DFT results

AuCuPd₇ (#8)
functional: PBEsol
longitudinal speed of sound in a polycrystal: 4.604 km/s
transverse speed of sound in a polycrystal: 2.089 km/s
elastic Debye temperature: 287.6 K

BiPbSbO₆ (#149)
functional: optB88-vdW
longitudinal speed of sound in a polycrystal: 4.283 km/s
transverse speed of sound in a polycrystal: 2.217 km/s
elastic Debye temperature: 292.5 K

Ga₄RhLaSiGe (#99)
functional: PBEsol
longitudinal speed of sound in a polycrystal: 4.543 km/s
transverse speed of sound in a polycrystal: 2.243 km/s
elastic Debye temperature: 284.6 K

zinc-blende BePo
functional: HSE06
longitudinal speed of sound in a polycrystal: 3.704 km/s
transverse speed of sound in a polycrystal: 2.216 km/s
elastic Debye temperature: 250.1 K